Computed values

| Formula | System | Functional | Remark | Result |
|---|---|---|---|---|
| a Si dangling bond (backed by two C and one N) near the interface of nitrided SiO2 on 4H-SiC(11-20) | 0.6 Å into the 4H-SiC from interface 1, total charge 0, reaction: Si-H + NH3 → Si-NH2 + H2 | DFT-HSE06 | one path at one site in one model; a lower spin state wasn't relaxed; not checked against measurements | Ea (forward) 3.73 eV; reverse energy barrier 4.37 eV |
| O vacancy near the SiO2/Si(001) interface (model 2) | 1.4 Å into the Si from interface 1, total charge +1, reaction: Si-H-Si → Si-Si + H on a nearby anion | HISS | one path at one site in one model; not checked against measurements | Ea (forward) 1.89 eV; reverse energy barrier 1.31 eV; reaction energy ΔEr (EFS − EIS) 0.58 eV |